## SbB4As3O16 (P-4)
an optimally tuned hybrid with spin-orbit coupling results
computed band gap: 7.1 eV